At the DFT-PBEsol level, the (11-20) surface of DyCuSn (P63mc) (4.5 Å film) shows a density of states within about 0.2 eV of the Fermi energy of 2.995 states/eV per atom, a DOS spin polarization near EF of -77.97 % and a largest atomic spin magnetic moment of 4.612 μB. According to DFT-HSE06, a (100)-oriented surface of V7W2Mo2 (C2/m, No. 12) (slab thickness = 5.4 Å) has a density of states within about 0.2 eV of the Fermi energy of 0.669 states/eV per atom. At the optB88-vdW level, a (110)-oriented surface of TaW4Ir5 (P4/mmm, No. 123) (slab thickness = 7.8 Å) shows a density of states within about 0.2 eV of the Fermi energy of 0.989 states/eV per atom. According to DFT (LDA), VSn (P6/mmm, No. 191) (remark: doubtful: the average over energy may be far from the value at the Fermi level itself, and can even change the other way) has a density of states within about 0.2 eV of the Fermi energy of 0.870 states/eV per atom.